Fe3Pt [P4/mmm] by PBEsol+DMFT → computed band gap 0.00 eV
AsIn6N4P [P3m1] by HSE06 hybrid DFT → computed band gap 0.00 eV
C2HgN2Se2 [P21/c] by r2SCAN+D3(BJ)-ATM → computed band gap 2.45 eV
TiPt3Se6Te2 [P3m1] by HSE12 → computed band gap 0.00 eV